The barium-fluorine pair (Ba_Hf–F_O) in monoclinic hafnium(IV) oxide (on the O site with 3 Hf neighbours at a mean 2.08 Å, net spin 1 μB at charge +2 and 0 μB at charge +1) was studied in HISS (remark: the host also self-traps holes; such barriers missed their lab check, and real ones can be far lower), where its classical barrier for hole capture at charge state +1 (configuration-coordinate diagram) equals 0.03 eV and its Marcus barrier height for hole trapping at the defect with charge +1 equals 0.04 eV. Within HISS, lead incorporated on the zirconium sublattice in monoclinic zirconium(IV) oxide (net spin 1 μB at charge -1 and 0 μB at charge -2) (remark: one charge is never the lowest (negative U); the host also self-traps holes; such barriers missed their lab check, and real ones can be far lower) is found to have a classical barrier for hole capture at charge state -2 (configuration-coordinate diagram) of 1.58 eV and a Marcus barrier height for hole trapping at the defect with charge -2 of 1.20 eV.